With HISS, we obtain for the (010) surface of CdSiN2 (space group Pna21) (13.3 Å film) an ionization potential of 6.59 eV.
With hybrid DFT (HSE06), we obtain for GeC(11-20) surface (space group P-6m2) (8.0 Å film) a WF of 4.99 eV.
Calculations on a neutral nitrogen interstitial in hafnium nitride (HfN) (space group P63/mmc) (36-atom cell) with DFT-PBEsol yield an electronic DOS in a window of about ±0.4 eV centered on the Fermi energy of 0.223 states/eV per atom.
With DFT (r2SCAN), we obtain for silver on the niobium site in barium lanthanum niobium oxide (Ba2LaNbO6) (space group C2/m) (1 in 4) a substitution energy of 11.67 eV.
Calculations on the (110) facet of hafnium selenide (Hf3Se4) (space group C2/m) (13.7 Å film) with r²SCAN+SOC (remark: doubtful: it includes the strain energy of another functional's geometry) yield a surface energy σ of 0.81 J m-2.
Calculations on Cd substituting for Cu in Pd5AuCu2 (space group I4/mmm) (12.5% Cd) with r²SCAN+SOC yield an electronic DOS in a window of about ±0.4 eV centered on the Fermi energy of 0.802 states/eV per atom.
Calculations on chromium on the aluminum site in YAP (YAlO3) (1 in 8) with r²SCAN-L yield a total spin magnetic moment of the cell of 3 μB and a largest local spin magnetic moment μ_spin of 2.697 μB.
Calculations on gallium on the silicon site in Sr2SiO4 (space group Fddd) (1 in 6) with SevenNet-0 (machine-learned potential) yield a substitution energy of 4.96 eV.